Calculated properties

Calculations on tetragonal Zr4CoAg intermetallic (P4/mmm) with DFT (PBEsol) yield a D(E) averaged from about 0.2 eV below to about 0.2 eV above EF of 0.698 states/eV per atom, a spin polarization near the Fermi level of -11.42 %, a Hill-averaged shear modulus GH of 45.80 GPa, a VRH Young's modulus of 122.0 GPa, a stiffness matrix element C11 of 193.5 GPa and a stiffness matrix element C12 of 77.92 GPa.

Calculations on rhombohedral calcium titanium antimonide (CaTiSb2) (R3m) with MGGAC yield a D(E) averaged from about 0.2 eV below to about 0.2 eV above EF of 0.347 states/eV per atom and an average electron speed at the Fermi level of 3.855 10⁵ m/s.

Calculations on the (1 0 1) surface of tetragonal yttrium germanide (Y3Ge2) (P4/mbm) (3.7 Å thin film) with DFT (r2SCAN) yield a D(E) averaged from about 0.2 eV below to about 0.2 eV above EF of 0.949 states/eV per atom.

With DFT (PBEsol), we obtain for the (1 1 0) surface of monoclinic gallium aluminum oxide (Ga2Al3O8) (C2/m) (14.5 Å thin film) a D(E) averaged from about 0.2 eV below to about 0.2 eV above EF of 0.450 states/eV per atom.

Calculations on the (11-20) surface of rhombohedral Sr3Ni3Ga4 intermetallic (R3m) (20.5 Å thin film) with vdW-DF2 yield a D(E) averaged from about 0.2 eV below to about 0.2 eV above EF of 0.561 states/eV per atom.

Calculations on a film, in (110) orientation, of ZrTaRu intermetallic (≈11 Å thick, Ru → Co substitution at the outermost Ru sites) with DFT (r2SCAN) yield a D(E) averaged from about 0.2 eV below to about 0.2 eV above EF of 0.579 states/eV per atom, a spin polarization near the Fermi level of 11.12 % and a maximum local spin moment of 1.373 Bohr magnetons.

Calculations on the (11-20) surface of rhombohedral AgAl6 intermetallic (R-3m) (7.2 Å thin film) with r2SCAN+D3(BJ)-ATM yield a D(E) averaged from about 0.2 eV below to about 0.2 eV above EF of 0.361 states/eV per atom.

With DFT-LDA, we obtain for trigonal TaVCSe2 (P3m1) a D(E) averaged from about 0.2 eV below to about 0.2 eV above EF of 0.226 states/eV per atom.